DFT results

HLE17 run on VPtSe2Te2 (No. 164), at the lattice parameters of TaPtSe2Te2 finished: electronic DOS in a window of about ±0.2 eV centered on the Fermi energy = 0.352 states/eV per atom, spin polarization near E_F = 51.91 %, highest spin moment of any atom = 2.146 μB
DFT-r2SCAN run on ZrPt2In5 (No. 139), at the lattice parameters of ZrNi2In5 finished: electronic DOS in a window of about ±0.2 eV centered on the Fermi energy = 0.204 states/eV per atom
r2SCAN+SOC run on RbTiBr3 (No. 194) finished: electronic DOS in a window of about ±0.2 eV centered on the Fermi energy = 0.555 states/eV per atom, highest spin moment of any atom = 1.108 μB, largest absolute orbital contribution to an atom's magnetic moment = 0.012 μB
DFT-PBEsol run on MoVGaC (P-3m1) finished: electronic DOS in a window of about ±0.2 eV centered on the Fermi energy = 0.492 states/eV per atom, arithmetic mean of the Voigt and Reuss shear moduli = 115.5 GPa, Young's modulus (Voigt–Reuss–Hill average) = 289.4 GPa, C11 = 316.7 GPa, C12 = 80.18 GPa, C13 = 164.7 GPa
rev-vdW-DF2 run on Ru2CoAl4 (No. 123) finished: electronic DOS in a window of about ±0.2 eV centered on the Fermi energy = 0.293 states/eV per atom
DFT (LDA) run on Mg5RhAg (No. 123) finished: electronic DOS in a window of about ±0.2 eV centered on the Fermi energy = 0.419 states/eV per atom
TASK run on NpOSe (No. 129), +1.6% strain applied along the [100] axis (remark: doubtful) finished: electronic DOS in a window of about ±0.2 eV centered on the Fermi energy = 0.869 states/eV per atom, spin polarization near E_F = 98.72 %
TM run on ordered Ba0.5Sr0.5MgIn3 (No. 21) finished: electronic DOS in a window of about ±0.2 eV centered on the Fermi energy = 0.299 states/eV per atom
BLYP run on CrRh2Te4 (No. 12) finished: electronic DOS in a window of about ±0.2 eV centered on the Fermi energy = 0.624 states/eV per atom, spin polarization near E_F = 2.33 %, highest spin moment of any atom = 2.915 μB
DFT-PBEsol run on 2H-TaTe2 (P63/mmc) finished: electronic DOS in a window of about ±0.2 eV centered on the Fermi energy = 0.960 states/eV per atom
GAM run on PtCu5In4 (P3m1), on the lattice of PtCu5Al4 finished: electronic DOS in a window of about ±0.2 eV centered on the Fermi energy = 0.314 states/eV per atom
DFT-r2SCAN run on AuZn5 (F-43m) finished: electronic DOS in a window of about ±0.2 eV centered on the Fermi energy = 0.316 states/eV per atom, relative energy vs. the Cmmm polymorph = 66.82 meV/atom
DFT-PBEsol run on IrNi5 (P-62m), +1.5% biaxial strain in the (0001) plane finished: electronic DOS in a window of about ±0.2 eV centered on the Fermi energy = 1.599 states/eV per atom, spin polarization near E_F = -58.87 %, highest spin moment of any atom = 0.727 μB, energy difference ΔE with respect to the unstrained lattice = 6.451 meV/atom, average of the two in-plane principal stresses (tension taken as positive) = 6.145 GPa
revTPSS run on D022 niobium trialuminide, (110)-plane biaxial strain: -1% finished: electronic DOS in a window of about ±0.2 eV centered on the Fermi energy = 0.158 states/eV per atom, Fermi velocity averaged over the Fermi surface = 2.918 10⁵ m/s, energy difference ΔE with respect to the unstrained lattice = 3.637 meV/atom, average of the two in-plane principal stresses (tension taken as positive) = -3.652 GPa
DFT (LDA) run on 1T-niobium ditelluride finished: electronic DOS in a window of about ±0.2 eV centered on the Fermi energy = 0.673 states/eV per atom, Fermi velocity averaged over the Fermi surface = 4.326 10⁵ m/s
rMS-RPBEl run on Fe4SnC2Se (No. 187) finished: electronic DOS in a window of about ±0.2 eV centered on the Fermi energy = 0.679 states/eV per atom, spin polarization near E_F = -44.96 %, highest spin moment of any atom = 1.756 μB